Computed values

## an N vacancy with added H near the interface of Si3N4 on the polar faces of Al0.25Ga0.75N, 1.4 Å into the amorphous Si3N4 from interface 2, the N face, (000-1), of Al0.25Ga0.75N against Si3N4
r2SCAN meta-GGA results
remark: one site in one model; the passivant doesn't stay bonded at the defect; its depth differs with its charge; not checked against measurements
E_bind(H) referenced to H interstitial 5.7 Å deep in a-Si3N4, EF = EV of Al0.25Ga0.75N, positive for binding: 1.25 eV